formula	symmetry	functional	remark	ω_max(Γ) [1/cm]
weberite-type NbGd₃O₇	C222₁	DFT-PBEsol	without LO-TO splitting	829
Pd₃Cs₂S₄	Fmmm	r2SCAN+rVV10	without LO-TO splitting	358